Computed values

cubic CaMgZnAl [F-43m, no. 216] by LDA -> N(E) within ~0.2 eV of EF 0.300 states/eV per atom, Fermi-surface average of vF 9.173 10⁵ m/s, Voigt–Reuss–Hill shear modulus 32.73 GPa, E_Hill 80.80 GPa, stiffness matrix element C11 72.38 GPa, stiffness matrix element C12 39.89 GPa
trigonal MgAl2Ge2 [P-3m1, no. 164] by r2SCAN -> N(E) within ~0.2 eV of EF 0.090 states/eV per atom